Calculations on an In atom (bonded to 5 O; 3.75 Å from the defect) at an O vacancy holding one H (charge +1; as H on metal; the missing O was bonded to 1 In and 3 Zn; nearest metals Zn at 1.9 Å, Zn at 2.3 Å, In at 2.6 Å, Zn at 2.9 Å and Ga at 3.2 Å) in amorphous InGaZnO4 quenched at 270 K/ps with DFT-r2SCAN (remark: such values missed their lab check, which had only other elements; a learned potential made the glass; includes a lasting rearrangement of the glass) yield a quadrupole coupling constant C_Q of ¹¹⁵In of -193 MHz and an EFG tensor asymmetry of 0.66.